{"compound": "bare MgO(100)", "system": "reaction NH3 → NH2* + H* (dissociative adsorption), 1.41 nm² cell", "method": "r²SCAN+rVV10", "remark": "the saddle covers only part of the step; the saddle may be that of another motion", "transition-state interatomic distance of the H–O bond made in the reaction [angstrom]": 2.19, "transition-state interatomic distance of the N–Mg bond made in the reaction [angstrom]": 3.25, "TS bond length of the H–N bond that is cleaved [angstrom]": 1.02, "lower bound on the imaginary frequency of the transition state [cm^-1]": 57}